DFT results

## Ru (0001), bare, reaction [C4H7O]* + Hf(OtBu)4 → OtBu* + [C4H7O]Hf(OtBu)3* (Hf(OtBu)4 = tetrakis(tert-butoxo)hafnium) at a full inhibitor layer of butanal (bound by butanal → C4H7O* + ½ H2; 3.8 per nm²), less one molecule per cell,, cell footprint 1.57 nm², gas pressure set to 10 Pa
transition-state theory on r2SCAN+rVV10 results
remark: not checked against measurements; with estimated vibrations
log10 of the pre-exponential factor for the reaction from the adsorbed state in s⁻¹ at 250 °C: 11.8
log10 of the surface reaction rate constant relative to the adsorbed state, k in s⁻¹, T = 250 °C: -9.6

## amorphous SiO2 with 4.1 OH per nm², reaction O-[C5H13O2Si]* + Hf(NMe2)4 → O-Hf(NMe2)3* + [C5H13O2Si]NMe2 (Hf(NMe2)4 = tetrakis(dimethylamido)hafnium) at a full inhibitor layer of trimethoxy(propyl)silane (bound by Si(nPr)(OMe)3 + H* → SiC5H13O2* + CH4O; 2.8 per nm²), 1.45 nm² cell, gas at 10 Pa
transition-state theory on r2SCAN+rVV10 results
remark: not checked against measurements; one patch of a glass that a learned potential made; the slab has a lower form; with estimated vibrations
log10 of the pre-exponential factor for the reaction from the adsorbed state in s⁻¹ at 250 °C: 9.9
log10 of the surface reaction rate constant relative to the adsorbed state, k in s⁻¹, T = 250 °C: -15.7

## native oxide of molybdenum, modeled as amorphous MoO3 with 4.1 OH per nm², reaction O-H* + MoO2Cl2 → O-MoOCl2(OH)*, cell footprint 1.46 nm², gas pressure set to 10 Pa
transition-state theory on r2SCAN+rVV10 results
remark: this method missed its lab check on sticking probabilities; an approximate top, which may be no true saddle; one patch of a glass that a learned potential made; with estimated vibrations
log10 of the pre-exponential factor for the reaction from the adsorbed state in s⁻¹ at 250 °C: 12.5
log10 of the surface reaction rate constant relative to the adsorbed state, k in s⁻¹, T = 250 °C: 7.8

## W (110), bare, reaction HfCp(NMe2)3 → Hf(C5H5)(NMe2)2* + NMe2* (HfCp(NMe2)3 = (cyclopentadienyl)tris(dimethylamido)hafnium) at a full inhibitor layer of butylamine (bound by BuNH2 → C4H10N* + ½ H2; 6.1 per nm²), less one molecule per cell,, cell footprint 1.48 nm², gas pressure set to 10 Pa
transition-state theory on r2SCAN+rVV10 results
remark: not checked against measurements; from a constrained structure, not a true saddle; with estimated vibrations
log10 of the pre-exponential factor for the reaction from the adsorbed state in s⁻¹ at 250 °C: 8.2
log10 of the surface reaction rate constant relative to the adsorbed state, k in s⁻¹, T = 250 °C: -64.1

## clean TiSi2(001) with the C54 structure, reaction HfCp2Cl2 → Hf(C5H5)2Cl* + Cl* (HfCp2Cl2 = dichlorobis(cyclopentadienyl)hafnium), cell footprint 1.57 nm², gas pressure set to 10 Pa
transition-state theory on r2SCAN+rVV10 results
remark: this method missed its lab check on sticking probabilities; the adsorbed molecule has a nearly broken bond; the slab has a lower form; with estimated vibrations
log10 of the pre-exponential factor for the reaction from the adsorbed state in s⁻¹ at 250 °C: 12.5
log10 of the surface reaction rate constant relative to the adsorbed state, k in s⁻¹, T = 250 °C: 7.0

## amorphous Si3N4 with 4.3 NH2 and 4.3 NH per nm², reaction N-H* + MoCl5 → N-MoCl4* + HCl at a full inhibitor layer of benzotriazole (bound by benzotriazole + NH2* → C6H4N3* + NH3; 3.4 per nm²), 1.16 nm² cell, gas at 10 Pa
transition-state theory on r2SCAN+rVV10 results
remark: not checked against measurements; a higher saddle may lie on the way; an unconfirmed saddle; its edge-sharing tetrahedra may be unusually reactive; one patch of a glass that a learned potential made; the slab has a lower form; with estimated vibrations
log10 of the pre-exponential factor for the reaction from the adsorbed state in s⁻¹ at 400 °C: 10.7
log10 of the surface reaction rate constant relative to the adsorbed state, k in s⁻¹, T = 400 °C: -8.4

## bare TiN(100), reaction Mo(C6H6)2 → C12H11Mo* + H* (by C-H scission, on the surface's metal atoms) at a full inhibitor layer of acetylacetone (enol) (bound by Hacac → C5H7O2* + ½ H2; 3.4 per nm²), less one molecule per cell,, 1.78 nm² cell, gas at 10 Pa
transition-state theory on r2SCAN+rVV10 results
remark: not checked against measurements; from a constrained structure, not a true saddle; its electronic state is in doubt; with estimated vibrations
log10 of the pre-exponential factor for the reaction from the adsorbed state in s⁻¹ at 250 °C: 12.7
log10 of the surface reaction rate constant relative to the adsorbed state, k in s⁻¹, T = 250 °C: -15.1

## Mo (110), bare, reaction MoO2Cl2 → MoO2Cl* + Cl* at a full inhibitor layer of butanal (bound by butanal → C4H7O* + ½ H2; 5.9 per nm²), cell footprint 1.54 nm², gas pressure set to 10 Pa
transition-state theory on r2SCAN+rVV10 results
remark: not checked against measurements; from a constrained structure, not a true saddle; the adsorbed precursor is ionized, so this holds only at about one per cell; the inhibitors move aside, over an unknown barrier; with estimated vibrations
log10 of the pre-exponential factor for the reaction from the adsorbed state in s⁻¹ at 400 °C: 11.5
log10 of the surface reaction rate constant relative to the adsorbed state, k in s⁻¹, T = 400 °C: -1.2

## bare Cu(111), reaction Ru(EtCp)2 → C14H17Ru* + H* (by C-H scission; Ru(EtCp)2 = bis(ethylcyclopentadienyl)ruthenium) at a full inhibitor layer of 1-octanethiol (bound by OctSH → C8H17S* + ½ H2; 6.1 per nm²), 1.48 nm² cell, gas at 10 Pa
transition-state theory on r2SCAN+rVV10 results
remark: not checked against measurements; a structure isn't fully relaxed; a surface atom is drawn up, over an unknown barrier; from a constrained structure, not a true saddle; with estimated vibrations
log10 of the pre-exponential factor for the reaction from the adsorbed state in s⁻¹ at 250 °C: 13.9
log10 of the surface reaction rate constant relative to the adsorbed state, k in s⁻¹, T = 250 °C: -75.5

## amorphous HfO2 with 6.7 OH per nm², reaction [CH3O3S]* + HfCl4 → Cl* + [CH3O3S]HfCl3* at a full inhibitor layer of methanesulfonic acid (bound by MeSO3H + OH* → CH3SO3* + H2O; 4.2 per nm²), less one molecule per cell,, 1.19 nm² cell, gas at 10 Pa
transition-state theory on r2SCAN+rVV10 results
remark: not checked against measurements; one patch of a glass that a learned potential made; other bonds change too; the reference layer relaxed to a lower form; with estimated vibrations
log10 of the pre-exponential factor for the reaction from the adsorbed state in s⁻¹ at 250 °C: 13.1
log10 of the surface reaction rate constant relative to the adsorbed state, k in s⁻¹, T = 250 °C: 4.7

## amorphous Al2O3 with 7.2×10¹⁴ OH/cm², reaction [C4H4N]* + MoCl5 → Cl* + [C4H4N]MoCl4 at a full inhibitor layer of pyrrole (bound by pyrrole + OH* → C4H4N* + H2O; 2.7 per nm²), cell footprint 1.11 nm², gas pressure set to 10 Pa
transition-state theory on r2SCAN+rVV10 results
remark: not checked against measurements; from a constrained structure, not a true saddle; one patch of a glass that a learned potential made; the slab has a lower form; with estimated vibrations
log10 of the pre-exponential factor for the reaction from the adsorbed state in s⁻¹ at 400 °C: 13.2
log10 of the surface reaction rate constant relative to the adsorbed state, k in s⁻¹, T = 400 °C: -0.3

## hydroxylated monoclinic ZrO2(-111), with 4.5 bridging OH per nm², reaction Hf(MeCp)2Me2 → Hf(MeCp)2Me* + Me* (Hf(MeCp)2Me2 = dimethylbis(methylcyclopentadienyl)hafnium), 1.33 nm² cell, gas at 10 Pa
transition-state theory on r2SCAN+rVV10 results
remark: this method missed its lab check on sticking probabilities; with estimated vibrations
log10 of the pre-exponential factor for the reaction from the adsorbed state in s⁻¹ at 250 °C: 12.1
log10 of the surface reaction rate constant relative to the adsorbed state, k in s⁻¹, T = 250 °C: 5.8

## amorphous TiO2 with 4.1×10¹⁴ OH/cm², reaction O-H* + HfCp(OMe)3 → O-Hf(OMe)3* + CpH (HfCp(OMe)3 = (cyclopentadienyl)trimethoxohafnium), cell footprint 1.46 nm², gas pressure set to 10 Pa
transition-state theory on r2SCAN+rVV10 results
remark: this method missed its lab check on sticking probabilities; a higher saddle may lie on the way; one patch of a glass that a learned potential made; with estimated vibrations
log10 of the pre-exponential factor for the reaction from the adsorbed state in s⁻¹ at 250 °C: 12.9
log10 of the surface reaction rate constant relative to the adsorbed state, k in s⁻¹, T = 250 °C: 3.2

## amorphous Si2N2O with surface coverages of 1.7 nm⁻² for NH2, 3.4 nm⁻² for OH and 3.4 nm⁻² for NH, reaction N-H* + SiH3Cl → N-SiH3* + HCl, cell footprint 1.18 nm², gas pressure set to 10 Pa
transition-state theory on r2SCAN+rVV10 results
remark: this method missed its lab check on sticking probabilities; its edge-sharing tetrahedra may be unusually reactive; one patch of a glass that a learned potential made; the saddle may be that of another motion; the slab has a lower form
log10 of the pre-exponential factor for the reaction from the adsorbed state in s⁻¹ at 250 °C: 11.2
log10 of the surface reaction rate constant relative to the adsorbed state, k in s⁻¹, T = 250 °C: 5.3

## amorphous WO3 with 4.1 OH/nm² (model of the native oxide on W), reaction RuCpEt(CO)2 → Ru(C5H5)Et(CO)* + CO (RuCpEt(CO)2 = dicarbonyl(cyclopentadienyl)(ethyl)ruthenium), cell footprint 1.46 nm², gas pressure set to 10 Pa
transition-state theory on r2SCAN+rVV10 results
remark: this method missed its lab check on sticking probabilities; may be too low, as electrons probably enter the slab's coarsely sampled conduction band; one patch of a glass that a learned potential made; with estimated vibrations
log10 of the pre-exponential factor for the reaction from the adsorbed state in s⁻¹ at 250 °C: 13.2
log10 of the surface reaction rate constant relative to the adsorbed state, k in s⁻¹, T = 250 °C: -5.2

## disordered RuO2 layer on Ru(0001), with 3.8 OH per nm² (a model of ruthenium's native oxide), reaction [C2H3O2]* + HfCl4 → Cl* + [C2H3O2]HfCl3* at a full inhibitor layer of acetic acid (bound by AcOH + OH* → C2H3O2* + H2O; 3.8 per nm²), less one molecule per cell,, 1.57 nm² cell, gas at 10 Pa
transition-state theory on r2SCAN+rVV10 results
remark: not checked against measurements; one patch of a glass that a learned potential made; the reference layer relaxed to a lower form; with estimated vibrations
log10 of the pre-exponential factor for the reaction from the adsorbed state in s⁻¹ at 250 °C: 13.1
log10 of the surface reaction rate constant relative to the adsorbed state, k in s⁻¹, T = 250 °C: 7.3